DFT results

crystal  symmetry  theory  elastic shear modulus [GPa]  Young modulus [GPa]
InAg<sub>2</sub>Sr  #62  r2SCAN  15  41